DFT results

Compound, Space group, Theory, Result
TaLaN₂, Pnma, r2SCAN meta-GGA, interband imaginary permittivity ε″ at 3 eV 7.7; interband imaginary permittivity ε″ at 5 eV 6.4
Ga₂NiLa, Cmmm, r2SCAN meta-GGA, interband imaginary permittivity ε″ at 3 eV 11; interband imaginary permittivity ε″ at 5 eV 8.8
Zn₂Ag₂Sc, Cm, r2SCAN meta-GGA, interband imaginary permittivity ε″ at 0.5 eV 16; interband imaginary permittivity ε″ at 0.75 eV 19; interband imaginary permittivity ε″ at 1 eV 33; interband imaginary permittivity ε″ at 1.25 eV 41; interband imaginary permittivity ε″ at 1.5 eV 31; interband imaginary permittivity ε″ at 2 eV 19
Sn₂Nb, Fddd, r2SCAN meta-GGA, interband imaginary permittivity ε″ at 0.5 eV 72; interband imaginary permittivity ε″ at 0.75 eV 48; interband imaginary permittivity ε″ at 1 eV 29; interband imaginary permittivity ε″ at 1.25 eV 22; interband imaginary permittivity ε″ at 1.5 eV 22; interband imaginary permittivity ε″ at 2 eV 21
PtEuGe, P2₁3, r2SCAN meta-GGA, interband imaginary permittivity ε″ at 0.5 eV 43; interband imaginary permittivity ε″ at 0.75 eV 31; interband imaginary permittivity ε″ at 1 eV 25; interband imaginary permittivity ε″ at 1.25 eV 25; interband imaginary permittivity ε″ at 1.5 eV 21; interband imaginary permittivity ε″ at 2 eV 19
Ba2IrAuN, P4/mmm, r²SCAN+rVV10, interband imaginary permittivity ε″ at 0.5 eV 2.9; interband imaginary permittivity ε″ at 0.75 eV 4.3; interband imaginary permittivity ε″ at 1 eV 14; interband imaginary permittivity ε″ at 1.25 eV 12; interband imaginary permittivity ε″ at 1.5 eV 12; interband imaginary permittivity ε″ at 2 eV 7.7
Zn₂RhGe, P6₃/mmc, r2SCAN meta-GGA, interband imaginary permittivity ε″ at 0.5 eV 24; interband imaginary permittivity ε″ at 0.75 eV 12; interband imaginary permittivity ε″ at 1 eV 8.0; interband imaginary permittivity ε″ at 1.25 eV 12; interband imaginary permittivity ε″ at 1.5 eV 13; interband imaginary permittivity ε″ at 2 eV 15
Mo₄NbHf, Cmmm, r2SCAN meta-GGA, interband imaginary permittivity ε″ at 0.5 eV 60; interband imaginary permittivity ε″ at 0.75 eV 44; interband imaginary permittivity ε″ at 1 eV 38; interband imaginary permittivity ε″ at 1.25 eV 36; interband imaginary permittivity ε″ at 1.5 eV 37; interband imaginary permittivity ε″ at 2 eV 29
AlZnZr₆, P4/mmm, r2SCAN meta-GGA, interband imaginary permittivity ε″ at 3 eV 16; interband imaginary permittivity ε″ at 5 eV 6.0
CaPd2Al5, Immm, r2SCAN meta-GGA, interband imaginary permittivity ε″ at 0.5 eV 48; interband imaginary permittivity ε″ at 0.75 eV 41; interband imaginary permittivity ε″ at 1 eV 40; interband imaginary permittivity ε″ at 1.25 eV 28; interband imaginary permittivity ε″ at 1.5 eV 22; interband imaginary permittivity ε″ at 2 eV 17
Sc6In2C, Fm-3m, r2SCAN meta-GGA, interband imaginary permittivity ε″ at 0.5 eV 54; interband imaginary permittivity ε″ at 0.75 eV 22; interband imaginary permittivity ε″ at 1 eV 14; interband imaginary permittivity ε″ at 1.25 eV 20; interband imaginary permittivity ε″ at 1.5 eV 24; interband imaginary permittivity ε″ at 2 eV 15
AuLaGe, P6₃mc, r2SCAN meta-GGA, interband imaginary permittivity ε″ at 3 eV 13; interband imaginary permittivity ε″ at 5 eV 9.3